First-principles data

3C-Ag, vacancy-mediated Nb diffusion on the Ag sublattice, path: the lowest for long-range travel; RPBE; migration barrier: 0.91 eV
H interstitial near the polar-face interfaces of SiO2 on 4H-SiC, model 3, interface 1, SiO2 against the Si face ((0001)) of 4H-SiC, 4.9 Å into the 4H-SiC, bonded to 1 C and 1 Si when charged +1, to 3 Si when charged -1; r²SCAN (remark: one site in one model; shallow levels aren't counted); stable charge with the Fermi level at the VBM of 4H-SiC: 1 e; stable charge with the Fermi level at the CBM of 4H-SiC: -1 e
Al3Ir [P63/mmc], Al on Ir's site paired with one Ir vacancy; r²SCAN (remark: not checked against measurements; its lowest form is Al vacancy plus 2 × Al on Ir's site; a lower path may exist; may depend on the cell's size; may not be converged with the cell's size; the crystal distorts easily, so it may depend on the cell; an unusually large prefactor, for which the harmonic approximation is untested); Vineyard attempt frequency (along c): 530000 THz
beta-Ga2O3, Be–vacancy defect pair (BeGa–VO), charge 0, spin 1/2, on the Ga site with 4 O at a mean 1.84 Å and the O site with 3 Ga at a mean 1.91 Å, about Cs symmetry, nucleus: Ga with 5 O at 1.93 to 2.07 Å, with the most spin, mean of 2 alike; r2SCAN on HSE06 geometries (remark: this charge is never the stable one); quadrupole coupling eQVzz/h of ⁶⁹Ga: 23.4 MHz; net spin on the atom (in its Voronoi cell): 0.228 electrons
amorphous indium gallium zinc oxide with an atomic ratio of In:Ga:Zn = 2:2:1, O atom (of a hydroxyl; neighbours Ga at 1.88 Å (which has 4 O), Ga at 1.96 Å (4 O); H at 0.991 Å; 0.99 Å from the defect) at interstitial H (charge +1; as a hydroxyl; nearest metals Ga at 2.4 Å, Ga at 2.4 Å, In at 2.9 Å, In at 3.1 Å and Ga at 3.1 Å), smeared by 1 eV, energy axis anchored to the peak position measured for ZnO; r2SCAN with a full core hole (remark: such values missed their lab check; a learned potential made the glass); onset of the O K-edge absorption (where the cross-section reaches 0.25 Mb): 534.18 eV; centroid of the O K-edge absorption (over 528 to 548 eV): 539.72 eV; peak energy of the O K-edge absorption (1st of 2 peaks): 537.7 eV; peak energy of the O K-edge absorption (2nd of 2 peaks): 539.7 eV
the reaction Si3H8* → SiH3SiHSiH3* + H* on Si-terminated C54-TiSi2(111) precovered with 15.4 F per nm², 1.36 nm² cell; harmonic transition-state theory on optB88-vdW//rev-vdW-DF2 (remark: the same calculation in rev-vdW-DF2 missed its lab check on clean surfaces' barriers; the surface itself rearranges; the layer rearranges into a lower form than its reference; an adsorbed state may be short-lived; it may split as it lands; the layer has a lower arrangement that the search missed; counts from the reactant's rearranged layer; the top may be too high, as its layer is in a higher form than the reactant's; may include a further rebuilding of the surface); log10 of the forward rate constant in s⁻¹ (200 °C): -12.1; log10 of the forward rate constant in s⁻¹ (300 °C): -7.9; log10 of the forward rate constant in s⁻¹ (400 °C): -5.0
a single Y adatom on Pt(111); transition-state theory on RPBE with r2SCAN+rVV10's prefactor (remark: the same calculation in r2SCAN+rVV10 missed its lab check on barriers; only a scale, as the barrier is under 3 kT); rate per path of hopping in the easiest direction (400 °C): 1.9e+11 s⁻¹
RuSi [Pm-3m, no. 221], vacancy-mediated migration of Pd, on the Si sublattice, in a pair with one Si vacancy; PBEsol on r2SCAN geometries (remark: not checked against measurements; may not be converged with the cell's size); solute-vacancy binding energy (positive if they attract): -0.15 eV
β-Si3N4 [P63/m], C on Si's site next to C on Si's site, charge -4, C1 but nearly Cs symmetry, further mode above the host's phonon bands: the only one calculated, largest on an N with 2 Si as neighbours; r²SCAN (remark: the structure may be metastable in r2SCAN; the defect has a further local mode, which wasn't calculated); harmonic wavenumber: 1268 cm-1
N dopant at the O site of amorphous Ga-Zn-O with cation ratio Ga:Zn = 2:1, at an O site with original bond lengths of 1.82 and 1.95 Å (Ga–O) and 1.98 Å (Zn–O); HSE (remark: a learned potential made the glass; not checked against measurements, and a related check on crystals missed; a single hole may be bound too weakly; one site in one model); effective correlation energy U: 0.18 eV
rearranged form of bare monoclinic HfO2(001), then modified (O replaced by S: 11.4 per nm²), recoil ejection of HfS from the surface, kick along the outward normal to the group HfS as a whole with ligands that it shared with its neighbours, which has 2 Hf-O, 4 Hf-S and 2 S-Hf bonds to the surface and whose Hf lies 1.36 Å below the highest atom, 1.06 nm² cell at 0 K, one trajectory after a recoil of 19.54 eV; r2SCAN molecular dynamics; largest displacement in the slab (as the HfS comes clear): 2.03 Å
reaction Co(tmeda)Cl2* → CoCl2* + tmeda* on Si-terminated CoSi2(111) precovered with 6.1 I per nm², 1.49 nm² cell, tmeda: tetramethylethylenediamine; r2SCAN+rVV10//rev-vdW-DF2 (remark: the same calculation in rev-vdW-DF2 missed its lab check on clean surfaces' barriers; an adsorbed state may be short-lived; the layer rearranges into a higher form than its reference, and a lower one may exist; the search may have missed a lower arrangement of the layer; getting through the layer probably has a higher barrier; the top lies below the separated reactants or products); activation barrier from the adsorbed reactant: -0.03 eV
aqueous conversion of [Ce(C2HO4)(H2O)8]³⁺ (capped square antiprismatic, singlet, ligand bound by 1 carboxyl O, protonated at carboxyl O) to [Ce(C2HO4)(H2O)7]³⁺ (capped square antiprismatic, singlet, ligand bound by 2 carboxyl O, protonated at carboxyl O), balanced by liquid water; ligand, in any protonation state: oxalate; r2SCAN-D4/SMD//B3LYP-D4 with no outer waters (remark: not checked against measurements); standard Gibbs energy change at 25 °C: -18.9 kJ/mol
hydroxyl-covered (0001) facet of hexagonal-phase La2O3 (10.0 OH/nm²), band of the O-H stretch of OH bonded to three La (the higher in wavenumber of 2 such; 3 modes per cell) at the reacting site before the step O-H* + MoO2Cl2 → O-MoO2Cl* + HCl, computational cell 1.2 nm² in area; r2SCAN+rVV10 (remark: such values missed their lab check in r2SCAN+rVV10; one of several forms of this termination); harmonic wavenumber (intensity-weighted mean): 3812 cm-1; anharmonic wavenumber (Morse estimate): 3624 cm-1; harmonic wavenumber with D in place of H: 2775 cm-1
Zn_5 cluster on a 1T-SnS2 monolayer, unreacted with the surface; rev-vdW-DF2 (remark: the same calculation in r2SCAN+rVV10 missed its lab check; rests on an intact structure that is metastable against reacting with the surface; the flat form isn't level); energy of the heaped or upright form less the flat-lying form: 0.02 eV
wurtzite AlN [P6_3mc, no. 186], Be–Ge defect pair (BeAl–GeAl), charge +1, spin 1/2, about C1 symmetry, nucleus: Be with 3 N at 1.70 to 1.77 Å, part of the defect, 2.56 Å from the atom with the most spin; r2SCAN on HSE06 geometries; isotropic ⁹Be hyperfine coupling a: 1.98 MHz; axial ⁹Be hyperfine coupling b (A∥ = a + 2b): -0.54 MHz; quadrupole coupling eQVzz/h of ⁹Be: 1.91 MHz; net spin on the atom (in its Voronoi cell): 0.005 electrons
4H-SiC [P6_3mc, no. 186], Mg–P defect pair (MgSi–PSi), 4H polytype, charge +1, spin 1, on the quasi-cubic site of Si and the quasi-cubic site of Si, about C1 symmetry, nucleus: Si with 4 C at 1.85 to 1.88 Å, 1.85 Å from the atom with the most spin; HSE (remark: the isotropic part lacks core polarization); isotropic ²⁹Si hyperfine coupling a: 16.1 MHz; axial ²⁹Si hyperfine coupling b (A∥ = a + 2b): -0.45 MHz
fluorinated wz-ZnO(10-10), 11.9 F nm⁻², ligand transfer F* + SiF3Cl → Cl* + SiF4, which hands Cl to a top Zn atom (originally bonded to 4 F and 1 O), periodic surface cell, 1.34 nm² in area; ωB97M-V//r2SCAN+rVV10 (remark: not checked against measurements; other bonds change too; the product has a lower form; the surface is metastable, as it has a lower form); reaction energy (from the separated reactants to the separated products): -0.40 eV; desorption energy of the gaseous product: 0.56 eV
clean (10-10)-oriented GaN surface, Ti atom (bonded to 4 Cl, and to 2 N of the surface) of intact adsorbed TiCl4, 1.01 nm⁻² coverage; r2SCAN on r2SCAN+rVV10 geometries (remark: partly dissociated, with a bond stretched by over 18%; less sure, as electrons probably drifted into a level that the hole pulls down); Bader charge of Ti (with the core hole, counting its charge): 1.68 e; adsorbate's gain of Bader electrons with the core hole (which overstates the charge transfer): 0.89
amorphous oxide of In and Zn in the atomic ratio 1:3, O atom (bonded to 4 Zn at 1.93 to 2.07 Å) (the lower in coupling of 2 such), no defects, quench #5; LAK on r2SCAN geometries (remark: such values missed their lab check; a learned potential made the glass); quadrupole coupling C_Q of ¹⁷O: -1.64 MHz
reaction H2O* + O* → 2 OH* on Al-terminated D023-ZrAl3(110); r2SCAN+rVV10//rev-vdW-DF2 (remark: the same calculation in rev-vdW-DF2 missed its lab check; the barrier may be too low, as DFT didn't follow the whole path); activation barrier from the separately adsorbed reactants: 0.26 eV
amorphous oxide of Ga and Zn in the atomic ratio 5:1, O atom (bonded to 3 Ga at 1.85 to 1.91 Å), no defects, quench #4; r2SCAN with semicore states (remark: such values missed their lab check; a learned potential made the glass); quadrupole coupling C_Q of ¹⁷O: 5.51 MHz
(001) surface of SnF4, reaction Sn* + 4 F* + Htfac(g) → Sn vacancy + SnF3(tfac)(g) + HF(g) (tfac = trifluoroacetylacetonate) at a top Sn atom (originally bonded to 6 F), periodic surface cell, 1.65 nm² in area; ωB97M-V//r2SCAN+rVV10 (remark: r2SCAN+rVV10 missed its lab check on which materials etch); overall reaction energy per atom removed: 3.95 eV
CO overlayer on Rh(100), slab area 1.16 × 10⁻¹⁴ cm² per cell; rev-vdW-DF2; work function (0.9 per nm²): 5.63 eV; mean Bader charge per adsorbate (0.9 per nm²): -0.25 e; work function (3.4 per nm²): 6.26 eV; mean Bader charge per adsorbate (3.4 per nm²): -0.22 e; work function (5.2 per nm²): 6.55 eV; mean Bader charge per adsorbate (5.2 per nm²): -0.20 e